Formula, Symmetry, Method, Result
Ti2SnO6, P21/c, r2SCAN+rVV10, ΔEf -2.9 eV per atom
monoclinic Li₃Fe₂O₅, "C2/c, #15", r2SCAN+U, ρ_calc 4.15 g/cm3; formation energy ΔEcp relative to the most competing phases 30 meV/atom
orthorhombic CoPd₅SiB, "Pmc2₁, #26", DFT (r2SCAN), ρ_calc 9.89 g/cm3; formation energy ΔEcp relative to the most competing phases 102 meV/atom; cohesive energy of the solid 4.83 eV per atom; density of states at the Fermi level 0.35 per eV per atom
orthorhombic CHBNF₃, "Pnma, #62", G₀W₀@r2SCAN, calculated minimum direct band gap (G0W0+SOC) 12.80 eV; calculated G₀W₀+SOC gap difference Eg(direct) − Eg(fundamental) 0.00 eV
SrBiNbO5, P4/mmm, DFT (r2SCAN), ρ_calc 6.07 g/cm3; formation energy ΔEcp relative to the most competing phases 148 meV/atom; cohesive energy of the solid 5.54 eV per atom
monoclinic Ca₄TiO₅, "C2/m, #12", r2SCAN+U, maximum on-site magnetic moment 0.64 Bohr magnetons; magnetisation μ0M 0.00 T; energetic preference for ferromagnetism over the lowest-lying alternative ordering -53 meV per magnetic atom
monoclinic V₂MoO₈, "C2/m, #12", hybrid DFT (HSE06), calculated band gap 0.8 eV
monoclinic SrCuMn₂O₅, "P2₁/m, #11", r2SCAN+U, cell volume per atom 11 A^3/atom
trigonal MgFe₃AlZrO₉, "P3c1, #158", DFT (r2SCAN), magnetisation μ₀M with spins free to rotate 0.00 T; net magnetization per magnetic atom after relaxation of the spin directions 0.00 Bohr magnetons
monoclinic Mg₂(CH₂O₂N)(BO₃), "C2, #5", r2SCAN+rVV10, ρ_calc 1.78 g/cm3; formation energy ΔEcp relative to the most competing phases 78 meV/atom; cohesive energy of the solid 5.37 eV per atom
tetragonal BaFe₂O₃, "I4₁/amd, #141", DFT (r2SCAN), shear modulus G 24 GPa; tensile modulus 67 GPa
CaGa2As2, R-3m, r2SCAN+rVV10, bulk modulus B0 64 GPa
tetragonal zinc tin antimonide, "P4̄m2, #115", r2SCAN+rVV10, cell volume per atom 31 A^3/atom
Sc2Se3, C2/m, r2SCAN+rVV10, cell volume per atom 24 A^3/atom
tetragonal ordered ZnTe₀.₅Se₀.₅, "I4̄2d, #122", r2SCAN+rVV10, cell volume per atom 25 A^3/atom
rhombohedral Ni₄Sb₃Te₂, "R3̄m, #166", DFT (r2SCAN), shear modulus G 19 GPa; tensile modulus 51 GPa